Formula & Theory & Remark & 0 K thermochemical limit for the reaction [eV] \\
\hline
gas-phase ion-pair formation e⁻ + ReO2(NMe2) → ReO2⁻ + NMe2⁺ (rearranged) + e⁻ & r²SCAN-D4//ωB97X-D3(BJ) & not checked against measurements & 8.05 \\
gas-phase dissociative electron attachment e⁻ + ZrPh(OMe)3 → Zr(OMe)3⁻ + Ph & r²SCAN-D4//ωB97X-D3(BJ) & not checked against measurements & 3.08 \\